First-principles data

Formula & Space group & Method & Computed band gap [eV] \\
\hline
NaAgCdSe$_2$ & P3m1 & HSE06 hybrid DFT & 0.74 \\
potassium metatitanate & Cmcm & HSE06 hybrid DFT & 5.28 \\